Task: estimate the r2SCAN+rVV10 result for C2Te2F6 in P21/c, #14.
Answer: incompressibility 10 GPa

Q: What does r2SCAN meta-GGA give for MgPd2Si in Pnma, #62?
A: The incompressibility is 126 GPa.

Task: estimate the r2SCAN meta-GGA result for Ti8C4N3 in C2/m, #12.
Answer: incompressibility 250 GPa

Q: What does r2SCAN meta-GGA give for Sc4Ni3Rh in Pmmm?
A: The incompressibility is 124 GPa.

Task: estimate the r2SCAN+rVV10 result for SiTe in R-3m, #166.
Answer: incompressibility 33 GPa

Q: What does r2SCAN+rVV10 give for K2Pt3SnSe6 in R-3m?
A: The incompressibility is 32 GPa.

Task: estimate the r2SCAN meta-GGA result for Rb2CdSnTe4 in I-42m, #121.
Answer: incompressibility 17 GPa

Task: estimate the r2SCAN meta-GGA result for Hf3ZrN4 in P63/mmc, #194.
Answer: incompressibility 272 GPa

Q: What does r2SCAN meta-GGA give for Ti4Cu2In5 in P2/m, #10?
A: The incompressibility is 100 GPa.

Q: What does r2SCAN meta-GGA give for Zr3Ga3C5 in P63/mmc, #194?
A: The incompressibility is 193 GPa.

Task: estimate the r2SCAN meta-GGA result for Sr3CuGa2 in C2/c, #15.
Answer: incompressibility 32 GPa

Task: estimate the r2SCAN meta-GGA result for Y3CoAl3 in Imm2, #44.
Answer: incompressibility 69 GPa

Task: estimate the r2SCAN meta-GGA result for hexagonal Ni3N.
Answer: incompressibility 222 GPa

Q: What does r2SCAN meta-GGA give for MnPd6Bi in P4/mmm, #123?
A: The incompressibility is 152 GPa.

Q: What does r2SCAN meta-GGA give for Pd4Ge in Cmmm, #65?
A: The incompressibility is 164 GPa.

Task: estimate the r2SCAN+rVV10 result for CaIn2Se4 in R-3m, #166.
Answer: incompressibility 33 GPa

Q: What does r2SCAN meta-GGA give for Mn2ScO4 in Imma, #74?
A: The incompressibility is 149 GPa.

Task: estimate the r2SCAN meta-GGA result for palmierite-type Ba3Nb2O8 in R-3m.
Answer: incompressibility 74 GPa

Task: estimate the r2SCAN+rVV10 result for PtW7Se16 in P1, #1.
Answer: incompressibility 48 GPa

Q: What does r2SCAN meta-GGA give for Sm3InS6 in Pnnm, #58?
A: The incompressibility is 83 GPa.

Q: What does r2SCAN+U+rVV10 give for Cu2ZnO4 in I41/amd, #141?
A: The incompressibility is 109 GPa.

Task: estimate the r2SCAN meta-GGA result for Ca3Al3N5 in P-1, #2.
Answer: incompressibility 123 GPa

Task: estimate the DFT-LDA result for TlNiS in P21/c.
Answer: incompressibility 44 GPa

Task: estimate the r2SCAN meta-GGA result for Li3Au2In3 in R3m, #160.
Answer: incompressibility 66 GPa